Computed values

DFT-HSE06 gives Sc on S's site in free-standing monolayer 2H-MoS2 (remark: a lower bound, as the guest's own compounds aren't counted; not checked against measurements) a zero-charge defect formation energy, molybdenum-rich growth conditions, bulk hcp Sc as reference phase of 0.17 eV and a zero-charge defect formation energy, sulfur-rich growth conditions, bulk hcp Sc as reference phase of 1.63 eV. DFT-HSE06 predicts that vanadium on Mo's site beside O on Te's site in free-standing monolayer 2H-MoTe2 (remark: a hybrid suits the metal reservoir poorly; a lower bound, as the guest's own compounds aren't counted; not checked against measurements) has a neutral defect formation energy under Mo-rich conditions (V referenced to bcc V, O to O2 gas) of -2.19 eV and a neutral defect formation energy under Te-rich conditions (V referenced to bcc V, O to O2 gas) of -2.69 eV. r²SCAN+rVV10 gives OH2 on Se's site in free-standing monolayer 2H-WSe2 (remark: the same atoms are lower as another defect; a lower bound, as the guest's own compounds aren't counted; not checked against measurements) a formation energy for q = 0, W-rich, with μ_O set by O2 gas and μ_H by H2 gas of -0.75 eV and a formation energy for q = 0, Se-rich, with μ_O set by O2 gas and μ_H by H2 gas of 0.06 eV. r²SCAN+rVV10 gives P on S's site in free-standing monolayer WS2 (2H) under 4% biaxial tension (remark: a lower bound, as the guest's own compounds aren't counted; not checked against measurements) a formation energy in the neutral charge state in the W-rich limit, with P referenced to black P of 0.54 eV and a formation energy in the neutral charge state in the S-rich limit, with P referenced to black P of 1.74 eV.